At the HISS level, V_N + O near the HfO2/GaN(0001) interface (1.5 Å deep in GaN, interface 1, Ga-face (0001) GaN/HfO2) (remark: one site in one model; a metastable level in HSE06; its depth differs with its charge; the same calculation in HSE06 missed its lab check) shows a transition level above valence band of GaN (0/-1) of 3.30 eV. At the TASK level, Si-on-Ga substitution near the SiO2/polar GaN interfaces (3.3-Å depth in GaN relative to interface 1, (0001) (Ga-polar) GaN face adjoining SiO2, bonded to 4 N atoms) (remark: one site in one model; the same calculation in HSE06 missed its lab check) shows a transition level above valence band of GaN (+1/0) of 2.36 eV. At the DFT (r2SCAN) level, C-on-N substitution near the Si3N4/polar GaN interfaces (3.9 Å deep in GaN, interface 1, Ga-face (0001) GaN/Si3N4) (remark: one site in one model; the same calculation in HSE06 missed its lab check) shows a transition level above valence band of GaN (0/-1) of 0.51 eV. At the TASK level, Ga vacancy point defect near the junction of GaN(0001) and Al0.25Ga0.75N lattice-coherent with it in the plane (4.2 Å into Al0.25Ga0.75N off interface 1, where GaN presents its Ga face (0001) to Al0.25Ga0.75N, 4×N coordination) (remark: one site in one model; the defect moves or rebonds away from this site; not converged with the cell's size; the same calculation in HSE06 missed its lab check) shows a transition level above valence band of GaN (+3/0) of 0.08 eV. According to hybrid DFT (HSE06), a Ga vacancy near the interface of pseudomorphic Al0.5Ga0.5N on GaN(0001) (4.1 Å into the Al0.5Ga0.5N from interface 1, the Ga face, (0001), of GaN against Al0.5Ga0.5N, at a site bonded to 4 N) (remark: one site in one model; the defect moves or rebonds away from this site; this method missed its lab check) has a transition level above valence band of GaN (+3/0) of 0.68 eV, a transition level below conduction band of GaN (+3/0) of 2.53 eV, a transition level above valence band of Al0.5Ga0.5N (+3/0) of 0.95 eV and a transition level below conduction band of Al0.5Ga0.5N (+3/0) of 3.19 eV. According to hybrid DFT (HSE06), N at the O site near the GaN(0001) interface with Al2O3 on top (interface 2, GaN (000-1) (N face)/amorphous Al2O3, d = 1.8 Å into the Al2O3, site bonded to 3 Al atoms) (remark: one site in one model; a metastable level; includes a wider rearrangement of the stack; this method missed its lab check) has a transition level above valence band of GaN (+2/+1) of 0.58 eV, a transition level below conduction band of GaN (+2/+1) of 2.63 eV, a transition level above valence band of amorphous Al2O3 (+2/+1) of 1.84 eV and a transition level below conduction band of amorphous Al2O3 (+2/+1) of 3.60 eV.